## Cd₃Pb₂SiCl₁₈, 2D sheet, lattice fixed to that of Zn₃Pb₂SiCl₁₈
DFT (r2SCAN) results
mean distance to the nearest neighbour: 2.455 Å
height between the outermost atoms: 3.055 Å
mean distance from the Cd site to its 6 nearest neighbours: 2.605 Å

## In₃GaN₄ (Pm, monoclinic)
DFT-LDA results
remark: doubtful: the gap is so narrow that the bands may be crossed or inverted
computed smallest direct gap: 0.042 eV

## Sc3YIn2B3N9 (P31m)
DFT (PBEsol) results
computed smallest direct gap: 2.112 eV

## Al₃AsSb₂ (P3m1, trigonal), +1.5% shear, axes [0001] and [1-100]
DFT (PBE) results
computed smallest direct gap: 0.397 eV

## HgZn₂SeTe₂ (P3m1, trigonal), (10-10) in-plane biaxial strain of +1.5%
PET-OMAD-S (machine-learned potential) results
volume: 28.7 Å³ per atom

## PbSnO2 (P4mm)
rev-vdW-DF2 results
volume: 19.0 Å³ per atom

## CdI₂, 2D sheet
DFT (PBE) results
electron effective mass: 0.50 electron masses

## GaAlO₃ (I4/mcm, tetragonal)
vdW-DF-cx results
volume: 9.5 Å³ per atom